Simulation summary

α-cristobalite SiO2(101) with 4.9 single silanols per nm², band of the O-H stretch of hydrogen-bonded OH bonded to Hf and Si (one mode per cell) at the reacting site before the step O-HfCl3* + O → O-HfOCl2* + Cl (earlier: HfCl4 binds at O-H and loses Cl as HCl), 1.6 nm² cell / DFT (PBEsol) (remark: not checked against measurements) / I_IR per cell (E ⊥ surface) 2.2 km/mol